Computed values

NdDy (space group R3m) was studied in r2SCAN+rVV10 (remark: 4f moments left out), where its maximum on-site magnetic moment equals 0.24 Bohr magnetons, its volume magnetization μ0M equals 0.01 T, its Fermi-level spin polarization magnitude equals 9 % and its energy of the lowest non-ferromagnetic order relative to the ferromagnetic state equals -22 meV per magnetic atom. V16PSe15 (space group Cm) was studied in r²SCAN, where its maximum on-site magnetic moment equals 2.37 Bohr magnetons, its volume magnetization μ0M equals 0.00 T and its energy of the lowest non-ferromagnetic order relative to the ferromagnetic state equals -212 meV per magnetic atom.